MgZn2O3 (space group Amm2), Sn substituting for Zn (site 3 of 4), 1 in 8 | hybrid DFT (HSE06) (remark: doubtful: it includes the strain energy of another functional's geometry) | substitution energy 2.68 eV